First-principles data

[LAK on r2SCAN geometries] amorphous InGaZnO_x (In/Ga/Zn molar ratio 2/1/2), O atom (bonded to 2 In and 1 Ga at 1.86 to 2.10 Å), no defects, quench #7 (remark: such values missed their lab check; a learned potential made the glass): quadrupole coupling C_Q of ¹⁷O = 5.66 MHz
[TASK] an O vacancy with added 2 H near the interface of orthorhombic Hf0.5Zr0.5O2(100) on amorphous SiO2, 1.8 Å into the orthorhombic Hf0.5Zr0.5O2 from interface 1 (remark: one site in one model; a metastable level in HSE06; the same calculation in HSE06 missed its lab check): transition level above valence band of orthorhombic Hf0.5Zr0.5O2 (+1/0) = 0.86 eV